DFT results

Within r²SCAN, Nb₅Zr₄ (P-3m1, trigonal) (on the lattice of Ta4Nb5) is found to have a density of states within about 0.2 eV of the Fermi level of 1.622 states/eV per atom. Within rMS-RPBEl, CuNiNa₂As₂ (P-6m2, hexagonal) is found to have a density of states within about 0.2 eV of the Fermi level of 0.581 states/eV per atom. Within optB86b-vdW, Pt (R-3m, rhombohedral) is found to have a density of states within about 0.2 eV of the Fermi level of 1.886 states/eV per atom and a mean Fermi velocity of 3.432 10⁵ m/s. MnHfSe₄ (C2/m, monoclinic) was studied in r²SCAN, where its density of states within about 0.2 eV of the Fermi level equals 0.223 states/eV per atom, its spin polarisation near the Fermi level equals 65.77 % and its largest spin moment on one atom equals 3.454 μB. Within LDA, delafossite PdCoO2 (R-3m) (+3.6% shear strain between [1-100] and [0001]) is found to have a density of states within about 0.2 eV of the Fermi level of 0.213 states/eV per atom and a mean Fermi velocity of 4.147 10⁵ m/s. Cu₂S₃ (R-3m, rhombohedral) was studied in LDA, where its density of states within about 0.2 eV of the Fermi level equals 0.592 states/eV per atom. Within WC, AuVS2 (R-3m) (at 5 GPa) is found to have a density of states within about 0.2 eV of the Fermi level of 0.413 states/eV per atom and a mean Fermi velocity of 3.902 10⁵ m/s. Te (Pm-3m, cubic) (at 3 GPa) was studied in r²SCAN, where its density of states within about 0.2 eV of the Fermi level equals 0.509 states/eV per atom and its mean Fermi velocity equals 16.87 10⁵ m/s. Al₆CuPtRh (P4mm, tetragonal) was studied in PBEsol, where its density of states within about 0.2 eV of the Fermi level equals 0.434 states/eV per atom. Within HISS+SOC, AlGa₃Ta₄ (Pmm2, orthorhombic) (+1% uniaxial strain along [001]) is found to have a density of states within about 0.2 eV of the Fermi level of 0.152 states/eV per atom, an energy relative to the unstrained cell of 1.311 meV/atom and a uniaxial stress, positive in tension of 2.347 GPa. Within PBEsol, Cu₂PtY₃Mg₃ (P-62m, hexagonal) (at 8 GPa) is found to have a density of states within about 0.2 eV of the Fermi level of 0.954 states/eV per atom. Within r²SCAN+rVV10, PbMgBa₆O₂ (Fm-3m, cubic) is found to have a density of states within about 0.2 eV of the Fermi level of 0.868 states/eV per atom. In₂Pd₄LuMg (R-3m, rhombohedral) (-0.75% uniaxial strain along [0001]) was studied in v2-sregTM, where its density of states within about 0.2 eV of the Fermi level equals 0.366 states/eV per atom. A15 AlNb₃ (Pm-3n, cubic) (at 3 GPa) was studied in r²SCAN+SOC, where its density of states within about 0.2 eV of the Fermi level equals 1.448 states/eV per atom. D1a Ni₄Mo (+1.5% uniaxial strain along [110], other dimensions held) was studied in LDA, where its density of states within about 0.2 eV of the Fermi level equals 1.029 states/eV per atom. Within r²SCAN, ScTiSnN (P-6m2) is found to have a density of states within about 0.2 eV of the Fermi level of 0.483 states/eV per atom.